DFT results

PBEsol gives iron-site nickel in CsCl-type FeSi (1 out of 16) (remark: doubtful: the average over energy may be far from the value at the Fermi level itself, and can even change the other way) a mean density of states in a window of roughly ±0.4 eV centred on EF of 0.463 states/eV per atom.

LDA gives CaScPt2Al [I-4m2] a mean density of states in a window of roughly ±0.4 eV centred on EF of 0.579 states/eV per atom.

r²SCAN predicts that a neutral chromium vacancy in KCr4O8 [I4/m] (26-atom simulation cell) has a mean density of states in a window of roughly ±0.4 eV centred on EF of 0.240 states/eV per atom, a spin polarisation of the electronic states near the Fermi level of 100 %, a total magnetization of the cell of 12 μB and a largest local spin magnetic moment μ_spin of 1.925 μB.

HSE06 gives MgLaSi2 [I41/amd] a mean density of states in a window of roughly ±0.4 eV centred on EF of 0.202 states/eV per atom.

optB88-vdW predicts that Nb3MoRu [C2/c] has a mean density of states in a window of roughly ±0.4 eV centred on EF of 0.589 states/eV per atom.

LDA predicts that Au6InSn3 [Cmc21] has a mean density of states in a window of roughly ±0.4 eV centred on EF of 0.365 states/eV per atom.

LDA gives a neutral Ir vacancy in MnIrCoAl [F-43m] (32-atom cell) a mean density of states in a window of roughly ±0.4 eV centred on EF of 0.740 states/eV per atom, a spin polarisation of the electronic states near the Fermi level of 64.87 %, a total magnetization of the cell of 29.39 μB and a largest local spin magnetic moment μ_spin of 2.897 μB.

r²SCAN predicts that manganese-site iron in MnIr3 [I4/mmm] (1 out of 8) has a mean density of states in a window of roughly ±0.4 eV centred on EF of 0.810 states/eV per atom, a spin polarisation of the electronic states near the Fermi level of 1.97 %, a total magnetization of the cell of 0.325 μB and a largest local spin magnetic moment μ_spin of 3.596 μB.

LDA predicts that a neutral C vacancy in HfZrCGe [P-6m2] (32-atom cell) has a mean density of states in a window of roughly ±0.4 eV centred on EF of 0.448 states/eV per atom.

GAM gives nickel-site palladium (next to 4 Fe, 2 Ni and 6 Pt) in Fe3Co2Pt3Ni4 [Pmm2] (1 out of 16) a mean density of states in a window of roughly ±0.4 eV centred on EF of 0.779 states/eV per atom, a spin polarisation of the electronic states near the Fermi level of -61.61 %, a total magnetization of the cell of 67.04 μB and a largest local spin magnetic moment μ_spin of 3.233 μB.

PBEsol gives a neutral iron-on-platinum antisite (next to 4 Fe, 4 Ni and 4 Pt) in Fe2Pt3Ni3 [I4122] (32-atom simulation cell) a mean density of states in a window of roughly ±0.4 eV centred on EF of 0.910 states/eV per atom, a spin polarisation of the electronic states near the Fermi level of -50.19 %, a total magnetization of the cell of 39.66 μB and a largest local spin magnetic moment μ_spin of 3.081 μB.

EV93 gives La2Rh2Pd4B [P4/mmm] a mean density of states in a window of roughly ±0.4 eV centred on EF of 0.213 states/eV per atom.